When Ag₄As₃SbSr₂ (P4̄m2) is calculated with r²SCAN, the volume is 23 Å³ per atom.
We ran r²SCAN on SrCaPdAg (F-43m) and found that its interband ε2 (0.5 eV) is 6.2, its interband ε2 (0.75 eV) is 7.5, its interband ε2 (1 eV) is 10, its interband ε2 (1.25 eV) is 16, its interband ε2 (1.5 eV) is 23 and its interband ε2 (2 eV) is 10.